Simulation summary

The etch step (*O)SiF3 + H2O(g) → *OH + SiF3(OH)(g) (H2O breaking the last Si-O back bond; once the site has reacted with 2 HF) on non-crystalline SiO2 bearing 4.1 fluorine atoms per nm² (Si site with initial Si-F bond lengths of 1.56, 1.57 and 1.57 Å and Si-O of 1.60 Å, cleavage of the 1.60 Å bond, 1.45 nm² surface cell) was studied in r2SCAN+rVV10 (remark: one patch of a glass that a learned potential made; one site of one small amorphous model; the surface is metastable, as it has a lower form), where its ZPE correction to the activation energy from the adsorbed state equals -0.09 eV, its ZPE correction to the transition-state energy relative to the separated reactants equals 0.01 eV, its zero-point energy correction to the adsorption energy prior to reaction equals 0.09 eV and its ΔE_ZPE (separated reactants → separated products) equals 0.03 eV.
Within r2SCAN+rVV10, the reaction AsH3(g) + H* → AsH2* + H2(g) (exchange with a surface group; the two bonds swap partners) at a surface Sn atom next to Ge on Ge(001)-(2×1):H (2.56 nm² surface cell) is found to have a zero-point energy correction to the activation energy from the adsorbed state of -0.05 eV, a zero-point energy correction to the transition-state energy relative to the separated reactants of -0.02 eV, a ZPE correction to the adsorption energy of the unreacted adsorbed state of 0.03 eV and a ZPE(separated products) − ZPE(separated reactants) of -0.07 eV.
The etch step (*Ge)SiCl3 + H2O(g) → *GeH + SiCl3(OH)(g) (H2O breaking the last Si-Ge back bond) on Ge(111) surface with each topmost Ge atom bonded to one H atom (1.25 nm² surface cell) was studied in r2SCAN+rVV10, where its ZPE correction to the activation energy from the adsorbed state equals -0.03 eV, its ZPE correction to the transition-state energy relative to the separated reactants equals 0.00 eV, its zero-point energy correction to the adsorption energy prior to reaction equals 0.03 eV and its ΔE_ZPE (separated reactants → separated products) equals -0.02 eV.
The reaction O-SiH2(NHtBu)* + H2O → O-SiH2(OH)* + tBuNH2 (co-reactant's ligand exchange; following O-H* + SiH2(NHtBu)2 → O-SiH2(NHtBu)* + tBuNH2; the grafted Si is bonded to one O of the surface) on hydroxylated α-Al2O3(0001), with 15.3 bridging OH per nm² (1.37 nm² cell) was studied in r2SCAN+rVV10, where its zero-point energy correction to the activation barrier from the adsorbed state equals 0.02 eV, its zero-point energy correction to the transition-state energy relative to the separated reactants equals 0.10 eV, its ZPE correction to the pre-reaction adsorption energy equals 0.09 eV and its ZPE contribution to ΔE_rxn (separated products relative to separated reactants) equals 0.12 eV.
The ligand transfer F* + SiH4 → H* + SiH3F, which hands H to a top Hf atom (originally bonded to 5 F and 3 O) on F-covered monoclinic HfO2(-111), 18.3 F atoms/nm² (1.31 nm² surface cell) was studied in r2SCAN+rVV10 (remark: the starting site has a lower form; the surface is metastable, as it has a lower form), where its zero-point correction to the activation barrier from the adsorbed state equals 0.05 eV, its zero-point energy correction to the transition-state energy, relative to the separated reactants equals 0.10 eV and its ZPE correction to the adsorption energy before reaction equals 0.06 eV.
Within r2SCAN+rVV10, the reaction H(g) + F* → HF(g) (abstraction by a radical) at a surface Si atom on F-covered Si(111) (1.15 nm² cell) is found to have a zero-point energy correction to the activation energy from the adsorbed state of -0.05 eV, a zero-point energy correction to the transition-state energy relative to the separated reactants of -0.02 eV and a ZPE correction to the adsorption energy of the unreacted adsorbed state of 0.03 eV.